First-principles data

When gallium antimonate (space group C2/m) (+1.5% shear strain between [010] and [001]) is calculated with GW (G₀W₀@r²SCAN), the computed band gap is 3.7 eV.

We ran HSE06 hybrid DFT on RhNi4 (space group I4/mmm) and found that its computed band gap is 0.0 eV.